Calculated properties

Mg on Si's site at the perfect screw dislocation in SiC (F-43m) (Burgers vector 1/2⟨110⟩, line along ⟨110⟩, core structure: glide set, reconstructed with a double period, one defect per 12.3 Å of line) was studied in dielectric-dependent r2SCAN hybrid on r2SCAN geometries (remark: the same calculation in r2SCAN missed its lab check in Si), where its defect–dislocation interaction energy at EF = Eg/2 above the VBM, attraction counted as positive, charge 0 at the core and -1 in bulk equals 1.98 eV.
Within DFT-r2SCAN, Te_P at the In core of the 90° Shockley partial dislocation in indium phosphide (F4̄3m, #216) (Burgers vector 1/6⟨112⟩, line along ⟨110⟩, glide plane (111), core structure: glide set, with the double-period reconstruction, one defect per 16.7 Å of line) (remark: this method missed its lab check in Si; includes the potential of a charged line, which depends on the cell) is found to have a defect–dislocation binding energy at EF = EV + 0.54 eV, positive for attraction of 0.54 eV and a defect–dislocation binding energy at EF = EV + 1.03 eV, positive for attraction of 0.54 eV.